Simulation summary

1. AuO2Y [R-3m]: r2SCAN average screening-induced shift of the oxygen 1s level 1.35 eV
2. Al3Li4NbO8 [P63/mmc]: r2SCAN average screening-induced shift of the oxygen 1s level 2.13 eV